crystal  system  theory  remark  Bader charge of Al (ground state) [e]  Bader charge of Al (with the core hole, counting its charge) [e]
bare alpha-Al2O3 (0001)  surface Al atom (bonded to 3 O, and to Cl of the adsorbate; 0.3 Å above the adsorbate-free surface's top heavy atom) beside reacted SiMeCl3 (split into CH3Cl2Si (on Al and O) and Cl (on Al)), surface concentration Γ = 0.73 nm⁻²  r²SCAN on r²SCAN+rVV10 geometries  other products may be lower  2.46  2.88